DFT results

amorphous SiO2 with one OH group to six Si (modelled as Si36O75H6), reaction Si-O + HF → Si-F + H-O of one molecule with one Si-O bond, at the bond with the lowest transition state found by r²SCAN on r²SCAN+rVV10 geometries (remark: barely checked against measurements; the glass is a bond-switching model; probably about 0.2 eV too low, to judge by coupled cluster on molecules; the attacked bond doesn't fully break) → activation energy relative to the molecule's lowest-energy state next to the bond 0.97 eV
alpha-aluminum oxide, point defect Na(Al), -2 charge state, 1 × 10²⁰ defects per cm³, excluding phonon scattering by free carriers by HSE06 (partly with r²SCAN force constants) + T-matrix and Boltzmann transport (remark: the same calculation in r2SCAN missed its lab check on dopants that give free carriers; the defect's scattering is probably a little low) → mean phonon scattering rate at 2 THz due solely to defect-induced IFC changes 0.40 ns⁻¹, mean phonon scattering rate at 3 THz due solely to defect-induced IFC changes 2.1 ns⁻¹, mean phonon scattering rate at 4 THz due solely to defect-induced IFC changes 7.6 ns⁻¹, mean phonon scattering rate at 6 THz due solely to defect-induced IFC changes 85 ns⁻¹, mean phonon scattering rate at 8 THz due solely to defect-induced IFC changes 110 ns⁻¹, mean phonon scattering rate at 12 THz due solely to defect-induced IFC changes 160 ns⁻¹
reaction Pt(cyclo[C(CH2)CHCHCHCH])* → Pt* + cyclo[C(CH2)CHCHCHCH]* on Si-terminated PtSi(011) (axes b < a < c) by rev-vdW-DF2 (remark: this method missed its lab check; the saddle has no imaginary mode on a rigid slab) → energy barrier for the surface reaction from the adsorbed initial state 0.62 eV
Ga₂O₃ with an amorphous structure, O atom (bonded to 3 Ga; 2.69 Å from the defect) at interstitial H (charge -1; as a hydroxyl; nearest metals Ga at 2.4 Å, Ga at 2.7 Å, Ga at 2.8 Å, Ga at 2.9 Å and Ga at 3.1 Å) by DFT-r2SCAN (remark: not checked against measurements; a learned potential made the glass; metals trap two of the electrons, and in HSE06 such forms are almost never as stable as charge +1; without the cell's charged background, about 0.2 eV higher per unit of positive charge; with the core hole its sign may differ) → ΔE_B(O 1s, initial state) with respect to the pristine-film O average -0.19 eV, initial-state contribution to the O 1s binding energy shift, referenced to the same atom with no defect present 0.14 eV
(111)-oriented bixbyite In₂O₃ with a clean surface, ligand transfer O* + BBr3 → O-BBr2* + Br*, which hands Br to a top In atom (originally bonded to 5 O), 1.78 nm² slab cell by r²SCAN+rVV10 (remark: the saddle covers only a later part of the step) → transition-state Bader charge of the reacting O atom -1.53 e, transition-state Bader charge of the reacting In atom 1.92 e, transition-state Bader charge of the reacting B atom 1.95 e, transition-state Bader charge of the reacting Br atom -0.56 e
the gas-phase reaction BMe2(NEt2) → BHMe2 + EtN=CHMe by transition-state theory on PBE0-D3(BJ) (remark: not checked against measurements) → log10 of the first-order rate coefficient at the high-pressure limit, in s⁻¹, at 200 °C -12.5, log10 of the first-order rate coefficient at the high-pressure limit, in s⁻¹, at 300 °C -7.9, log10 of the first-order rate coefficient at the high-pressure limit, in s⁻¹, at 400 °C -4.7
Cu₂O(100) slab with 5.6 bridge-bonded OH per nm² (native Cu oxide model), reaction Hf(OtBu)4 → Hf(OtBu)3* + OtBu* (with further changes of bonds; Hf(OtBu)4 = tetrakis(tert-butoxo)hafnium), A = 1.43 nm², P = 10 Pa by transition-state theory on r²SCAN+rVV10 (remark: this method missed its lab check on sticking probabilities; crowded by its periodic images; includes a rearrangement of the surface; with estimated vibrations) → log10 A (s⁻¹), reaction from the adsorbed state, 250 °C 13.2, log10(k/s⁻¹) from the adsorbed state at 250 °C 7.2
Al(111) with a terrace I coverage of 0.9 nm⁻², etch step *AlI + *I → AlI2(g) (the Al is an adatom, and takes I from the terrace), 1.10 nm² slab cell by r²SCAN+rVV10 (remark: not checked against measurements; the saddle may be that of another motion) → activation barrier 0.01 eV, reverse barrier from the adsorbed products 0.30 eV